First-principles data

N on O's site in amorphous InGaZnO4, at an O site originally bonded to In at 2.06 Å, Zn at 2.16 Å, In at 2.21 Å, In at 2.24 Å, Fermi level at the conduction band minimum, against ½N2 and ½O2 | DD-PBE0 (remark: a learned potential made the glass; not checked against measurements, and a related check on crystals missed; one site in one model) | formation energy (charge +1) 6.84 eV